Q: What does PBEsol give for neutral Ga_In (site 1 of 2) in Ga5In2Sb7 (space group No. 1) (28-atom cell, from the pure elements)?
A: The defect formation energy is -0.12 eV.